Computed values

When CaBa4O5 (I4/mmm, #139) is calculated with WC, the formation energy from the elements is -2.86 eV per atom.
When Co2CaGe2 (I4/mmm, #139) (fixed CaPd2Ge2 cell) is calculated with revPBE, the net spin moment is 0.21 μ_B/atom.
We ran DFT-PBEsol on CrTaO4 (I41md) (spins ferromagnetic) and found that its a-axis lattice constant is 6.577 Å, its cell parameter along the c axis is 5.969 Å, its density is 7.639 g/cm3 and its average nearest-neighbor distance ⟨d_NN⟩ is 1.943 Å.
When AlInP2 (P-4m2, #115) ((001) biaxial strain, ε = -0.5%) is calculated with GFN1-xTB (tight binding), the average volume per atom is 23.7 Å³/atom.
We ran r2SCAN+rVV10 on TaMoS2Se2 (P-6m2, #187) and found that its D(E) averaged from about 0.2 eV below to about 0.2 eV above E_F is 0.422 states/eV per atom.
In experiments on unstrained GeO2 (rutile, P42/mnm), the band gap is 4.6 eV. When rutile GeO2 (P42/mnm) (+2% uniaxial strain along [001], other dimensions held) is calculated with HSE06@PBE, the computed direct band gap is 3.069 eV.
When HfZr (P-6m2) (+2% biaxial strain in the (0001) plane) is calculated with DFT-PBEsol, the softest optical mode frequency at q = 0 (negative if unstable) is 84.90 cm^-1.
We ran DFT-PBE on Nb2Hf3C5 (I4/mmm, #139) and found that its D(E) averaged from about 0.2 eV below to about 0.2 eV above E_F is 0.277 states/eV per atom.
When ScGa2InN4 (P3m1, #156) (-0.5% [0001] uniaxial strain) is calculated with DFT-PBEsol, the a-axis lattice constant is 3.348 Å, the cell parameter along the c axis is 10.76 Å, the density is 5.648 g/cm3, the average nearest-neighbor distance ⟨d_NN⟩ is 1.997 Å, the minimum first-shell distance around Ga is 1.934 Å and the longest Ga bond length in the first coordination shell is 2.017 Å.
We ran DFT-PBE on PtNiGe2 (Pmc21) and found that its longest Ge bond length in the first coordination shell is 2.959 Å.
When Mg2CdPb (Pmm2) (-1% biaxial strain in the (100) plane) is calculated with DFT-PBE, the average volume per atom is 24.0 Å³/atom.
We ran DFT-PBEsol on TiPbO2Se (P4/mmm, #123) and found that its average volume per atom is 16.1 Å³/atom.
When Al2PN (P-4m2) is calculated with DFT-PBEsol (remark: doubtful), the D(E) averaged from about 0.2 eV below to about 0.2 eV above E_F is 0.090 states/eV per atom.
When Zr2N2S (Immm, #71) is calculated with revPBE, the computed direct band gap is 1.635 eV.
When PtIrNa8O8 (P4/m, #83) (+3.6% [110] uniaxial strain) is calculated with DFT-PBEsol (remark: doubtful: a missing or small moment may come from starting with too little spin, or none), the D(E) averaged from about 0.4 eV below to about 0.4 eV above E_F is 0.774 states/eV per atom.
When Zr3AlC2 MAX phase (P63/mmc) is calculated with DFT-PBE, the computed bandgap is 0.00 eV.
When BiSbSe4 (Cmmm, #65) (fixed BiVSe4 cell) is calculated with r2SCAN+rVV10, the D(E) averaged from about 0.2 eV below to about 0.2 eV above E_F is 0.427 states/eV per atom.
When MgPb3O4 (P4/mmm, #123) is calculated with SevenNet-0 (machine-learned potential), the formation energy from the elements is -1.31 eV per atom.
When NiAs-type NiBi (P63/mmc) (+1.6% biaxial strain in the (11-20) plane, other dimensions held) is calculated with DFT-PBEsol, the D(E) averaged from about 0.2 eV below to about 0.2 eV above E_F is 0.655 states/eV per atom, the E_strained − E_unstrained is 6.625 meV atom⁻¹ and the mean in-plane stress σ_∥ (positive = tensile) is 3.439 GPa.
We ran BLYP on PdPtSi (F-43m, #216) ((001) biaxial strain, ε = -1.5%) and found that its D(E) averaged from about 0.2 eV below to about 0.2 eV above E_F is 0.401 states/eV per atom, its avg. Fermi velocity v_F is 7.549 10⁵ m/s and its mean in-plane stress σ_∥ (positive = tensile) is 0.167 GPa.
We ran DFT-PBEsol on GaInAg2Se4 (I-4, #82) ((110) biaxial strain, ε = +2.4%) and found that its cell parameter along the c axis is 11.80 Å, its density is 5.619 g/cm3, its average nearest-neighbor distance ⟨d_NN⟩ is 2.517 Å, its minimum first-shell distance around Ga is 2.449 Å, its longest Ga bond length in the first coordination shell is 2.465 Å and its lattice strain perpendicular to the (110) planes is -2.330 %.
We ran DFT-PBE on Cr2YLaO6 (R3, #146) (-1% [0001] uniaxial strain) and found that its maximum spin magnetic moment on a single atom is 2.615 μB, its E_strained − E_unstrained is 4.124 meV atom⁻¹ and its uniaxial normal stress (compression negative) is -2.077 GPa.
When Al6Cu2NiMn3 (P2/m, #10) (P = 4.5 GPa) is calculated with SevenNet-0 (machine-learned potential), the average volume per atom is 12.4 Å³/atom.
When Al2In4B2Sb3As5 (P1, #1) is calculated with DFT-r2SCAN, the average volume per atom is 25.1 Å³/atom.
When Si2CGe (P-4m2) (-3% uniaxial strain along [100]) is calculated with PET-MAD-S 1.6 (machine-learned potential), the average volume per atom is 14.7 Å³/atom.
We ran PET-OMAD-S (machine-learned potential) on ZnPb2S2Te (I4mm, #107) (P = 6 GPa) and found that its average volume per atom is 24.5 Å³/atom.
We ran DFT-PBE on MoW3O12 (P4, #75) ((001) biaxial strain, ε = +0.75%) and found that its average volume per atom is 14.4 Å³/atom.
When SnAlSrH (P3m1, #156) is calculated with DFT-PBEsol, the average volume per atom is 21.5 Å³/atom.
When TiZrHfN3 (P-6m2, #187) ((0001) plane strained biaxially by +1%, remaining dimensions unchanged) is calculated with DFT-PBE, the D(E) averaged from about 0.4 eV below to about 0.4 eV above E_F is 0.302 states/eV per atom, the E_strained − E_unstrained is 4.186 meV atom⁻¹ and the mean in-plane stress σ_∥ (positive = tensile) is 6.157 GPa.
When Bi3Sb3Se4S2 (P3m1, #156) is calculated with DFT-r2SCAN, the D(E) averaged from about 0.4 eV below to about 0.4 eV above E_F is 0.129 states/eV per atom.
When HfZr4N5 (R-3m, #166) is calculated with DFT (LDA), the D(E) averaged from about 0.2 eV below to about 0.2 eV above E_F is 0.325 states/eV per atom.
When Al2TeS (Fmmm, #69) is calculated with DFT-PBEsol, the average volume per atom is 23.6 Å³/atom.